Si(100)-(2×1), with one H on each dimer atom, reaction Hacac → acac* + H* (by O-H scission, opening one of the surface's Si-Si bonds; Hacac = acetylacetone (enol)), 1.18 nm² cell; HSE06-D3(BJ)//r2SCAN+rVV10 (remark: r2SCAN+rVV10 missed its lab check on barriers; the saddle may be that of another motion); activation barrier from the adsorbed state: 1.33 eV; ΔETS (vs. separated reactants): 0.90 eV
α-cristobalite SiO2(101) surface with a single-silanol density of 4.9 nm⁻², reaction O-SiMe2(NMe2)* → O-SiHMe2* + MeN=CH2 (β-hydride elimination; following O-H* + SiMe2(NMe2)2 → O-SiMe2(NMe2)* + HNMe2; the grafted Si is bonded to one O of the surface), periodic surface cell, 1.63 nm²; rev-vdW-DF2//r2SCAN+rVV10 (remark: not checked against measurements); forward activation energy: 3.45 eV; ΔE‡_rev (adsorbed products): 1.42 eV